orthorhombic Mg3SbAs [#67] | DFT (r2SCAN) | mean bond length at the Sb site for 6-fold coordination: 2.850 angstrom
B1 AlN, (001) face, 6.1 Å film | DFT (PBE) (remark: doubtful: it includes the strain energy of another functional's geometry) | surface energy σ: 1.2 J/m²
tetragonal Al4CuRu [#123], (101) face, 13.4 Å film | DFT (PBEsol) | mean NN distance: 2.450 angstrom | film thickness (nucleus to nucleus): 11.03 angstrom | minimum nearest-neighbour distance: 2.400 angstrom
triclinic Ag4NaCl5 [#2] | B3LYP | calculated energy band gap: 3.2 eV
monoclinic Ni4CoFe5 [#10], (110) face, 8.5 Å film | WC | net magnetic moment μ: 1.8 Bohr magnetons per atom
chalcopyrite CdGeP2, (110) face, 6.1 Å film | DFT (r2SCAN) | valence band maximum below the vacuum level: 5.6 eV
ScInAl2O6 [Imm2] | LAK (remark: doubtful: it includes the strain energy of another functional's geometry) | ΔEf: -3.0 eV atom⁻¹
BaZrTe6 [Amm2], sheet, 1 layer | PBE+D3(BJ) | DOS within ~0.2 eV of EF: 0.400 states/eV per atom